DFT results

tetragonal TiCo₂Al₂ (I4/mmm), neutral interstitial H, 25-atom cell | PBEsol+DMFT | maximum long-time d-shell magnetic moment in the paramagnetic phase 0.663 μ_B | largest instantaneous d-shell moment m_inst 1.662 μ_B
tetragonal ruthenium monoboride (RuB) (I4₁md), (110) surface plane, 4.0 Å film | DFT-HSE06 | electron affinity χ 4.90 eV
tetragonal HfZrCSi(110) surface (P4/mmm), 10.0 Å film | r²SCAN+SOC | DOS within ~0.2 eV of E_F 0.158 states/eV per atom
orthorhombic ordered NbAs₀.₁₂₅P₀.₈₇₅ (Cmm2), neutral As-on-Nb antisite (site 2 of 5), 32-atom cell | OFR2 | DOS within ~0.4 eV of E_F 0.367 states/eV per atom